HSE06 predicts that the (101) surface of Mg3TeSe2 (Cc) (ending in Mg over MgTeSe2, from the bulk band edges) has an electron affinity of 3.24 eV.
r2SCAN+U predicts that the (001) surface of SrV(AsO4)2 (C2/m) (ending in half a plane of Sr over O, from the bulk band edges) has an electron affinity of 3.07 eV.